Cd4Se2STe (Pm, no. 6) was studied in r2SCAN, where its volume per atom equals 29.4 Å³ per atom.

Within PBEsol+D3(BJ), PbSi2CGe2 (P3m1) (+2% biaxial strain in the (11-20) plane) is found to have a volume per atom of 20.6 Å³ per atom.